crystal & space group & case & functional & remark & result & expt. \\
\hline
PbSnLi$_4$S$_4$Se$_2$ & No. 8 & - & LAK & - & hole mass (harmonic mean over directions) 0.841 m_e; energy of mixing from Li2SnS2Se and Li2PbS2Se in the Cmc21 structure -0.194 meV/atom & - \\
BiSr$_4$Cs$_2$SbO$_{10}$ & No. 12 & - & r2SCAN & - & calculated band gap 1.98 eV & - \\
SiBiTe$_3$ & - & tin replacing bismuth in a sheet, Sn doping level: 16.7% & HSE06 & - & ionization energy 5.14 eV & - \\
ordered Ge$_{0.6}$Si$_{0.4}$ & No. 119 & - & HSE06 & - & calculated widest gap near the Fermi level 1.001 eV; calculated gap between filled and empty levels 1.001 eV & Ge0.6Si0.4 (alloy, amorphous): optical gap 1.53 eV (film, hydrogenated (about 10 at.% H), E04 gap (absorption 10^4 cm-1), photothermal deflection spectroscopy) \\
V$_3$C & No. 63 & silicon replacing carbon, site fraction 1/6 & r2SCAN & - & density of states within about 0.4 eV of the Fermi level 0.569 states/eV per atom & - \\
CoTlCl$_3$ & No. 194 & (10-10) slab, thickness t = 11.7 Å & PBEsol & - & work function 5.18 eV & - \\
CsFe2S3 & C2/m & neutral Cs vacancy, 24-atom cell, from the pure elements & HSE06 & doubtful: it includes the strain energy of another functional's geometry & formation energy 4.26 eV & - \\
In$_4$Ni$_2$Sc$_3$ & No. 174 & cadmium replacing indium (11-fold site), site fraction 1/12 & PET-OMat-S (machine-learned potential) & - & substitution energy 0.10 eV & - \\
NiWTi$_2$ & No. 123 & (110) slab, thickness t = 6.6 Å & LDA & - & density of states within about 0.2 eV of the Fermi level 1.412 states/eV per atom & - \\
BiCu$_4$Mg & No. 216 & tin replacing bismuth, Sn doping level: 25% & LDA & - & density of states within about 0.4 eV of the Fermi level 0.298 states/eV per atom & - \\
Zn$_3$Rh$_2$IrZr$_3$ & No. 189 & - & vdW-DF3-opt1 & - & density of states within about 0.2 eV of the Fermi level 0.802 states/eV per atom & - \\
AlPd$_5$Nb & No. 123 & neutral aluminum vacancy, 28-site supercell & HSE06 & - & density of states within about 0.4 eV of the Fermi level 0.173 states/eV per atom & - \\